First-principles data

Q: What does r²SCAN+rVV10 give for a bilayer with LaOI on top of BiTeBr?
A: The interface binding energy is 9.31 meV/Å², the vdW gap width is 3.62 Å and the interface dipole Δ is -0.0223 eV.

Q: What does r²SCAN+rVV10 with HSE06 band edges give for K₂S(111) [Fm3̄m] on top of MoSe₂(0001) [P6₃/mmc], fit 2?
A: The VBM of the film relative to the substrate is 0.641 eV and the CBM of the film relative to the substrate is 2.59 eV.

Task: estimate the r²SCAN+rVV10 with HSE06 band edges result for Ca₂Si(001) [Pnma] contacted by Al(111) [Fm3̄m] (remark: this method failed a lab check: a barrier's change between two metals on one substrate).
Answer: E_c − E_F at the interface 0.525 eV and E_F − E_v at the interface 0.152 eV

Task: estimate the r²SCAN+rVV10 with HSE06 band edges result for P63/mmc Nb2AlC(0001) on R-3c Cr2O3(0001) (remark: this method failed a lab check: a barrier's change between two metals on one substrate).
Answer: E_c − E_F at the interface 0.913 eV and E_F − E_v at the interface 3.63 eV